Simulation summary

Task: estimate the HSE06, as a correction to r²SCAN+rVV10 result for a (10-10)-oriented wurtzite germanium carbide surface (P6_3mc, hexagonal).
Answer: ionisation energy by HSE06 5.48 eV and electron affinity by HSE06 at the most stable face 2.22 eV